Within r²SCAN+rVV10, a Cl atom (bonded to 3 Cu of the surface) of the adsorbed product of the step TaCl5 → TaCl4* + Cl* on bare (111)-oriented copper surface (surface coverage 1.14 nm⁻²) (remark: the product may have lower forms) is found to have a smallest r(Cl–Cu) to a substrate atom of 2.33 Å, a maximum bond length r_max(Cl–Cu_surf) of 2.41 Å and a height h above the top non-H atom of the adsorbate-free slab of 1.9 Å.